Computed values

| Formula | Symmetry | System | Theory | Remark | Result |
|---|---|---|---|---|---|
| Sc2In3AlN6 | P2/m | - | TASK | - | computed width of the largest electronic gap close to EF 1.990 eV; computed HOMO-LUMO gap 1.990 eV |
| SnGeSi4N8 | Pm | substitutional Ga on the Si site (Ga_Si) (site 3 of 4), 1/8 substitution | HSE06 | - | computed width of the largest electronic gap close to EF 3.233 eV; computed HOMO-LUMO gap 0.000 eV; M_tot per cell 0.999 μ_B; maximum local spin moment 0.312 μ_B |
| Cs2IrOCl5 | Cmcm | (001) surface, 8.6 Å film | r2SCAN | - | magnetic moment 0.22 μ_B/atom |
| Pb2RuSrO6 (001) | P21/c | film thickness 8.3 Å | PBEsol+DMFT | - | largest long-lived d-shell local moment in the paramagnetic state 0.927 μ_B; maximum instantaneous local moment of a d shell 1.813 μ_B; quasiparticle mass enhancement 2.062 |
| Ge7Si5 | Pm | - | HSE06 | - | computed width of the largest electronic gap close to EF 0.993 eV; computed HOMO-LUMO gap 0.993 eV |
| Sb2Ga2O4SeS | I4mm | - | r2SCAN | - | CBM effective mass 0.33 m₀ |
| CuTl2AsO4 | P21 | - | LDA | - | computed width of the largest electronic gap close to EF 1.663 eV; computed HOMO-LUMO gap 1.663 eV |
| BTO (BaTiO3) | Amm2 | substitutional Ir on the Ti site (Ir_Ti), 1/6 substitution | vdW-DF-C09 | - | M_tot per cell 1 μ_B; maximum local spin moment 0.514 μ_B |
| Sr2RuH6 | Fm-3m | (111) surface, 13.0 Å film | HISS+SOC | - | computed lowest direct band-gap energy E_dir 3.776 eV |
| PdGdSb | - | (10-10) film, ca. 8 Å thick, outermost palladium exchanged for gold | HSE03 | - | computed energy band gap 0.00 eV |
| CuAu2 | I4/mmm | substitutional Ga on the Au site (Ga_Au), 1/18 substitution | PBEsol | - | substitutional energy -0.26 eV |
| AlGaSe3 | Cc | - | PBEsol+D3(BJ) | doubtful: it includes the strain energy of another functional's geometry | excess enthalpy over a mechanical mixture of I41md Ga2Se3 and I41md Al2Se3 3.285 meV/atom |
| LaBa4O5 | I4 | - | SevenNet-l3i5 (machine-learned potential) | - | shear modulus (VRH average) 25.14 GPa; VRH Young's modulus 65.67 GPa; C11 85.42 GPa; C12 41.19 GPa; C13 44.36 GPa; C33 77.14 GPa |
| GaCoGe (001) | P4/nmm | film thickness 10.9 Å | PBEsol | doubtful | near-EF spin polarization 31.27 % |
| FeMnCr6 | P4/mmm | - | r2SCAN | doubtful | D(E) averaged from about 0.4 eV below to about 0.4 eV above EF 0.765 states/eV per atom; near-EF spin polarization 14.89 %; maximum local spin moment 3.438 μ_B |
| Ga5NiIr6 | - | (001) film, ~13 Å thick ({110} of the parent cubic lattice), outermost Ga replaced by Cd | r2SCAN | doubtful | workfunction 4.82 eV |